DFT results

## PtNi₂Cu₅ (I4/mmm, tetragonal)
DFT-HSE06 results
calculated Eg: 0.00 eV

## Zr6FeGa2 (P-62m)
GAM results
calculated Eg: 0.00 eV

## (110)-oriented Ti₄MoCo₃ surface (P4/mmm, tetragonal), d_slab = 4.3 Å
DFT-HSE06 results
calculated Eg: 0.00 eV

## (010)-oriented Mg₃Ga₂Al surface (Ibam, orthorhombic), d_slab = 14.2 Å
TASK results
calculated Eg: 0.00 eV

## CuSb (P2₁/m, monoclinic)
DFT-HSE06 results
calculated Eg: 0.00 eV

## InGaS₂ (C2/m, monoclinic)
rev-vdW-DF2 results
calculated Eg: 0.93 eV

## US2Cl2 (R-3m)
HISS+SOC results
calculated Eg: 3.06 eV

## (100)-oriented Ti₇Rh surface (Immm, orthorhombic), d_slab = 7.7 Å
DFT-HSE06 results
calculated Eg: 0.00 eV

## V2O3 (C2/m), (100) surface, 9.9 Å film
DFT-HSE06 results
calculated Eg: 0.00 eV
experimental value: bulk V2O3 (monoclinic, C2/c): optical gap = 0.66 eV (low-temperature insulating phase)

## (11-20)-oriented BaSrTe₂ surface (R3m, rhombohedral), d_slab = 9.4 Å
DFT-HSE06 results
calculated Eg: 2.62 eV

## (100)-oriented K₂PdS₂ surface (Pbam, orthorhombic), d_slab = 6.8 Å
EV93 results
calculated Eg: 1.03 eV

## (100)-oriented Cd₄SSe₂Te surface (I-42m, tetragonal), d_slab = 15.3 Å
HISS results
remark: doubtful: the cell's symmetry or starting geometry may have kept it from a lower structure
calculated Eg: 1.25 eV